First-principles data

When Ni5Nb (C2/m) is calculated with DFT (LDA), the density of states N(E) averaged over approximately EF ± 0.2 eV is 0.815 states/eV per atom.